Computed values

GaMg₄Ni (C2/c); r2SCAN meta-GGA; position of the reflectivity dip: 520 nm; reflectivity at the bottom of the spectral dip: 69 %
Se₇Y₅ (C2/m); r2SCAN+rVV10; position of the reflectivity dip: 700 nm; reflectivity at the bottom of the spectral dip: 15 %